Computed values

We ran r²SCAN on C on the O site in ordered Hf₀.₅Zr₀.₅O₂ (space group Pc) (O position, neighbour shell 1 Hf + 2 Zr averaging 2.11 Å, spin moment 0 μB at q = 0, 1 μB at q = -1, metastable at q = -1) (remark: one charge is never the lowest (negative U); a lower electronic state was found; such energies were too low in their lab check) and found that its vertical optical ionization energy, electron to the conduction band, initial charge state -1 is 3.53 eV.
When a pair made of a Hf-site vacancy and H in an interstitial position in monoclinic HfO₂ (net spin moment: 0 μB for charge +1, 1 μB for charge 0, metastable defect configuration for charge 0) is calculated with r²SCAN (remark: the host also self-traps holes; such energies were too low in their lab check), the vertical excitation energy from the VBM to the defect level, initial charge state +1 is 4.37 eV.
We ran HSE06 on a pair made of N on the O site and an O-site vacancy in β-Ga₂O₃ (3-fold Ga-coordinated O site (mean distance 1.91 Å) and 4-fold Ga-coordinated O site (mean distance 2.01 Å), total magnetic moment 1 μB for q = 0 and 0 μB for q = -1, metastable configuration for q = -1) (remark: one charge is never the lowest (negative U); such energies were too low in their lab check) and found that its vertical optical ionization energy, electron to the conduction band, initial charge state -1 is 2.15 eV.
We ran HSE06 on interstitial O in monoclinic ZrO₂ (space group P2₁/c) (spin magnetic moments of 1 and 0 μB in charge states +1 and 0, respectively) (remark: one charge is never the lowest (negative U); the host also self-traps holes; such energies were too low in their lab check) and found that its vertical excitation energy from the VBM to the defect level, initial charge state +1 is 2.73 eV.
We ran HSE06 on a pair made of B on the Si site and Cu in an interstitial position in α-quartz SiO₂ (space group P3₂21) (spin magnetic moments of 0 and 1 μB in charge states 0 and -1, respectively) (remark: one charge is never the lowest (negative U); such energies were too low in their lab check) and found that its vertical optical ionization energy, electron to the conduction band, initial charge state -1 is 3.64 eV and its vertical transition energy for radiative hole capture, initial charge state -1 is 4.18 eV.
We ran r²SCAN on Ge on the Al site in sapphire (Al₂O₃) (spin magnetic moments of 1 and 0 μB in charge states -2 and -3, respectively) (remark: one charge is never the lowest (negative U); such energies were too low in their lab check) and found that its vertical optical ionization energy, electron to the conduction band, initial charge state -3 is 1.70 eV and its vertical transition energy for radiative hole capture, initial charge state -3 is 5.45 eV.
When an Y-site vacancy in cubic Y₂O₃ (space group Ia3̄) (Y site, CN = 6 (O), d_avg = 2.28 Å, M = 0 μB (q = -1), 1 μB (q = -2), metastable at q = -1) is calculated with DD-r2SCAN (remark: one charge is never the lowest (negative U); a lower electronic state was found; one charge would lose its carrier to a band; the host also self-traps holes; such values missed their lab check), the vertical excitation energy from the VBM to the defect level, initial charge state -1 is 1.09 eV.
When H in an interstitial position in cubic Cu₂O (space group Pn3̄m) (net spin moment: 0 μB for charge +1, 1 μB for charge 0, metastable defect configuration for charge 0) is calculated with DD-r2SCAN (remark: such values missed their lab check), the vertical optical ionization energy, electron to the conduction band, initial charge state 0 is 1.54 eV and the vertical transition energy for radiative hole capture, initial charge state 0 is 0.60 eV.
When a pair made of a substitutional Pt impurity and F in an interstitial position in diamond cubic Si (space group Fd3̄m) (net spin moment: 1 μB for charge 0, 0 μB for charge -1, metastable defect configuration for charge -1) is calculated with r²SCAN (remark: one charge would lose its carrier to a band; such energies were too low in their lab check), the vertical optical ionization energy, electron to the conduction band, initial charge state -1 is 0.12 eV and the vertical transition energy for radiative hole capture, initial charge state -1 is 0.66 eV.
We ran r²SCAN on Mn on the Ti site in rutile (TiO₂) (spin magnetic moments of 4 and 5 μB in charge states -1 and -2, respectively) (remark: depends on the cell's size; such energies were too low in their lab check) and found that its vertical optical ionization energy, electron to the conduction band, initial charge state -2 is 1.25 eV.
When a pair made of Zn on the In site and an In-site vacancy in bixbyite In₂O₃ (6-fold O-coordinated In site (mean distance 2.18 Å) and 6-fold O-coordinated In site (mean distance 2.19 Å), total magnetic moment 0 μB for q = -2 and 1 μB for q = -3, metastable configuration for q = -2) is calculated with r²SCAN (remark: one charge is never the lowest (negative U); a lower electronic state was found; the pair isn't bound at some charges; such energies were too low in their lab check), the vertical optical ionization energy, electron to the conduction band, initial charge state -3 is 1.36 eV.
When interstitial H in 2H-MoS2 (space group P63/mmc) (net spin 0 μB at charge +1 and 1 μB at charge 0) is calculated with DD-r2SCAN (remark: such values missed their lab check), the vertical optical ionization energy, electron to the conduction band, initial charge state 0 is 1.17 eV and the vertical transition energy for radiative hole capture, initial charge state 0 is 0.19 eV.